Formula & Space group & Functional & Result \\
\hline
SrAu4 & I4/mmm, no. 139 & DFT (r2SCAN) & N(E_F) with SOC 0.27 per eV per atom \\
Au2Sb2Te & Cmc21 & r2SCAN+rVV10 & N(E_F) with SOC 0.51 per eV per atom \\
MgMn2Te4 & Fd-3m, no. 227 & r2SCAN+rVV10 & N(E_F) with SOC 0.41 per eV per atom \\
Ag2BiCuF8 & P-1, no. 2 & DFT (r2SCAN) & N(E_F) with SOC 0.40 per eV per atom \\
La6Ni3Sn14 & Pmm2, no. 25 & DFT (r2SCAN) & N(E_F) with SOC 0.38 per eV per atom \\
Ca2Sn2Bi & P4/mbm, no. 127 & r2SCAN+rVV10 & N(E_F) with SOC 0.24 per eV per atom \\
Sr8PtIn2 & C2/m, no. 12 & DFT (r2SCAN) & N(E_F) with SOC 0.73 per eV per atom \\
Ba2Zn3Bi4 & Cmce & r2SCAN+rVV10 & N(E_F) with SOC 0.27 per eV per atom \\
ScTa2O6 & P321 & DFT (r2SCAN) & N(E_F) with SOC 0.35 per eV per atom; cohesion energy calculated with SO coupling 7.19 eV atom⁻¹ \\
Sr2RhPtN & P4/mmm, no. 123 & DFT (r2SCAN) & N(E_F) with SOC 0.19 per eV per atom \\
Pd3Au13 & Amm2, no. 38 & DFT (r2SCAN) & N(E_F) with SOC 0.32 per eV per atom \\
Ni2PdBi4 & C2/m, no. 12 & DFT (r2SCAN) & N(E_F) with SOC 0.53 per eV per atom \\
GdYbSe3 & Cmcm, no. 63 & r2SCAN+rVV10 & N(E_F) with SOC 0.49 per eV per atom \\
Y2Pt4CuAl3 & P-4m2 & DFT (r2SCAN) & N(E_F) with SOC 0.41 per eV per atom; cohesion energy calculated with SO coupling 5.41 eV atom⁻¹ \\
AuSb2Se & Pmmm & DFT (r2SCAN) & N(E_F) with SOC 0.40 per eV per atom \\
PtSnS3 & Pnma, no. 62 & r2SCAN+rVV10 & N(E_F) with SOC 0.06 per eV per atom \\